First-principles data

ε-SnAg$_3$ [#59], +1.6% uniaxial deformation along [001] / PBE / density of states within about 0.2 eV of the Fermi level 0.298 states/eV per atom / energy relative to the unstrained cell 0.675 meV/atom / uniaxial stress, positive in tension 0.448 GPa
NiGe [#216] / PBEsol / density of states within about 0.2 eV of the Fermi level 0.525 states/eV per atom / mean Fermi velocity 7.859 10⁵ m/s / energy relative to the Pnma structure 683.5 meV/atom
Ni$_2$PdFe$_2$Mn [#8], under biaxial strain of +1.2% in the (001) plane / PBEsol / density of states within about 0.2 eV of the Fermi level 0.802 states/eV per atom / spin polarisation near the Fermi level -18.93 % / largest spin moment on one atom 3.303 μB / energy relative to the unstrained cell 2.706 meV/atom / mean in-plane stress, positive in tension 3.067 GPa
ordered Hf$_{0.6}$Zr$_{0.4}$N [#166], under biaxial strain of -1.5% in the (0001) plane / optB88-vdW / density of states within about 0.2 eV of the Fermi level 0.334 states/eV per atom
AlTi$_2$N MAX phase, under biaxial strain of -1% in the (0001) plane / BLYP / density of states within about 0.2 eV of the Fermi level 0.468 states/eV per atom
SnGe$_2$SeTe$_2$ [#164] / PBEsol / density of states within about 0.2 eV of the Fermi level 0.031 states/eV per atom
NiAs-type MoN, -3% uniaxial deformation along [0001] / PBEsol / density of states within about 0.2 eV of the Fermi level 0.463 states/eV per atom / mean Fermi velocity 6.918 10⁵ m/s / energy relative to the unstrained cell 19.47 meV/atom / uniaxial stress, positive in tension -21.06 GPa
NiAs-type NiTe [#194] / PBE / density of states within about 0.2 eV of the Fermi level 0.553 states/eV per atom / mean Fermi velocity 5.222 10⁵ m/s